With PBEsol ΔSCF on r2SCAN+rVV10 geometries, we obtain for an O atom (in C9H17N2O3Ti; bonded to C and O) of the adsorbed product of the step O-Ti(C5H5)(NMe2)2* + O3 → O-Ti(NMe2)2(C5H5O3)* (earlier: TiCp(NMe2)3 binds at O-H and loses NMe2 as HNMe2) on α-cristobalite SiO2(101) with 4.9 single silanols per nm² (coverage 0.61 per nm²) (remark: its lab check passed, but had no case like this; the product may have lower forms; less sure, as electrons probably drifted into a level that the hole pulls down) an O 1s core-level binding energy (CLBE, from the surface's pre-adsorption vacuum level, aligned to one measured peak) of 539.18 eV and a ΔBE(O 1s) vs. the substrate peak of 1.23 eV.